First-principles data

Formula, Case, Method, Remark, Result
"In-Ga-Zn oxide (amorphous, 2:3:1 metal atomic ratio)", "O atom (bonded to 3 Ga; 3.05 Å from the defect) at an O vacancy holding two H (charge +2; as one H on metal and a hydroxyl; the missing O was bonded to 1 In, 2 Ga and 1 Zn; nearest metals Ga at 1.8 Å, Ga at 2.3 Å, In at 2.4 Å, Zn at 2.8 Å and Ga at 3.4 Å)", r2SCAN meta-GGA, such values missed their lab check; a learned potential made the glass, ¹⁷O QCC (C_Q) 5.96 MHz; EFG asymmetry parameter η 0.25
amorphous In-Ga oxide (In:Ga = 1:5), "O atom (bonded to 1 In and 2 Ga; 3.84 Å from the defect) at interstitial H (charge -1; as H on metal; nearest metals Ga at 1.5 Å, Ga at 2.3 Å, Ga at 2.9 Å, Ga at 3.3 Å and In at 3.4 Å)", r2SCAN meta-GGA, such values missed their lab check; a learned potential made the glass; usually not the lowest form at this charge, ¹⁷O QCC (C_Q) 5.56 MHz; EFG asymmetry parameter η 0.36
amorphous Ga-Zn-O with Ga:Zn = 2:1, "O atom (bonded to 2 Ga and 1 Zn; 2.56 Å from the defect) at an O vacancy (charge +2; the missing O was bonded to 3 Ga; nearest metals Ga at 2.1 Å, Ga at 2.1 Å, Ga at 2.6 Å, Ga at 2.8 Å and Zn at 2.9 Å)", r2SCAN meta-GGA, such values missed their lab check; a learned potential made the glass, ¹⁷O QCC (C_Q) 4.81 MHz; EFG asymmetry parameter η 0.61
amorphous In-Zn oxide (In:Zn = 2:1), "O atom (bonded to 4 In; 3.21 Å from the defect) at an O vacancy holding one H (charge -1; as H on metal; the missing O was bonded to 3 In; nearest metals In at 1.8 Å, In at 2.0 Å, In at 3.0 Å, In at 3.5 Å and Zn at 3.5 Å)", r2SCAN meta-GGA, "such values missed their lab check; a learned potential made the glass; it may ionize in a larger cell; metals trap two of the electrons, and in HSE06 such forms are almost never as stable as charge +1; includes a lasting rearrangement of the glass", ¹⁷O QCC (C_Q) 1.25 MHz; EFG asymmetry parameter η 0.20
"In-Ga-Zn oxide (amorphous, 1:2:1 metal atomic ratio)", "O atom (neighbours Ga at 1.83 Å (which has 4 O), Ga at 1.90 Å (5 O), Zn at 2.02 Å (3 O); 3.66 Å from the defect) at an O vacancy holding one H (charge -1; as H on metal; the missing O was bonded to 1 In, 1 Ga and 1 Zn; nearest metals Ga at 1.8 Å, Zn at 2.1 Å, In at 2.6 Å, Zn at 3.0 Å and Ga at 3.2 Å)", LAK on r2SCAN geometries, "such values missed their lab check; a learned potential made the glass; it may ionize in a larger cell; metals trap two of the electrons, and in HSE06 such forms are almost never as stable as charge +1; the sign means little, as η is near 1", ¹⁷O QCC (C_Q) -3.66 MHz; EFG asymmetry parameter η 0.89
"In-Ga-Zn oxide (amorphous, 10:1:1 metal atomic ratio)", "O atom (bonded to 3 In; 2.13 Å from the defect) at interstitial H (charge +1; as a hydroxyl; nearest metals In at 2.5 Å, In at 2.6 Å, In at 2.6 Å, In at 2.8 Å and In at 3.1 Å)", r2SCAN meta-GGA, such values missed their lab check; a learned potential made the glass; includes a lasting rearrangement of the glass, ¹⁷O QCC (C_Q) 3.37 MHz; EFG asymmetry parameter η 0.45
amorphous Ga-Zn-O with Ga:Zn = 1:1, "O atom (bonded to 1 Ga and 3 Zn; 3.69 Å from the defect) at interstitial H (charge +1; as a hydroxyl; nearest metals Zn at 2.4 Å, Zn at 2.4 Å, Zn at 2.6 Å, Ga at 2.7 Å and Zn at 2.7 Å)", LAK on r2SCAN geometries, such values missed their lab check; a learned potential made the glass; includes a lasting rearrangement of the glass, ¹⁷O QCC (C_Q) -3.13 MHz
amorphous In-Ga-Zn oxide (In:Ga:Zn = 5:1:6), "O atom (bonded to 1 In and 3 Zn; 3.38 Å from the defect) at interstitial H (charge -1; as H on metal; nearest metals Zn at 1.7 Å, In at 1.9 Å, Zn at 2.2 Å, Zn at 3.3 Å and In at 3.5 Å)", HSE06 on r2SCAN geometries, such values missed their lab check; a learned potential made the glass; usually not the lowest form at this charge, ¹⁷O QCC (C_Q) 2.81 MHz
"In-Ga-Zn oxide (amorphous, 3:2:1 metal atomic ratio)", "O atom (bonded to 1 In and 2 Ga at 1.81 to 2.27 Å), defect-free, quenched sample 6", HSE06 on r2SCAN geometries, such values missed their lab check; a learned potential made the glass, ¹⁷O QCC (C_Q) 4.90 MHz
amorphous Ga-Zn-O with Ga:Zn = 1:2, "O atom (bonded to 1 Ga and 2 Zn; 3.08 Å from the defect) at an O vacancy (charge +2; the missing O was bonded to 3 Zn; nearest metals Zn at 1.8 Å, Zn at 1.9 Å, Ga at 3.0 Å, Ga at 3.1 Å and Ga at 3.2 Å)", r2SCAN meta-GGA, such values missed their lab check; a learned potential made the glass; includes a lasting rearrangement of the glass, ¹⁷O QCC (C_Q) 4.05 MHz; EFG asymmetry parameter η 0.25
amorphous In-Zn-O with In:Zn = 1:3, "O atom (bonded to 3 In and 2 Zn; 3.06 Å from the defect) at an O vacancy holding one H (charge -1; as H on metal; the missing O was bonded to 1 In and 3 Zn; nearest metals Zn at 1.9 Å, Zn at 2.1 Å, Zn at 2.1 Å, In at 2.2 Å and Zn at 3.1 Å)", LAK on r2SCAN geometries, "such values missed their lab check; a learned potential made the glass; it may ionize in a larger cell; metals trap two of the electrons, and in HSE06 such forms are almost never as stable as charge +1", ¹⁷O QCC (C_Q) 1.70 MHz
amorphous In-Ga-O with In:Ga = 2:1, "O atom (bonded to 1 In and 2 Ga; 3.09 Å from the defect) at an O vacancy (charge +2; the missing O was bonded to 1 In and 2 Ga; nearest metals Ga at 2.1 Å, In at 2.2 Å, Ga at 2.6 Å, Ga at 2.8 Å and In at 3.6 Å)", LAK on r2SCAN geometries, such values missed their lab check; a learned potential made the glass; includes a lasting rearrangement of the glass, ¹⁷O QCC (C_Q) 5.79 MHz